Calculated properties

* a-InGaZnO4 (low density, 4.75 g/cc), Ga atom (bonded to 4 O; 3.48 Å from the defect) at an O vacancy (charge +2; the missing O was bonded to 2 In and 1 Ga; nearest metals Ga at 1.7 Å, In at 2.5 Å, In at 2.7 Å, Zn at 3.1 Å and In at 3.4 Å): DFT-r2SCAN (remark: not checked against measurements; a learned potential made the glass; without the cell's charged background, about 0.2 eV higher per unit of positive charge; with the core hole its sign may differ) initial-state Ga 1s core-level binding energy shift relative to the Ga average in the defect-free film -0.10 eV, initial-state ΔBE(Ga 1s) vs. the same atom without the defect 0.12 eV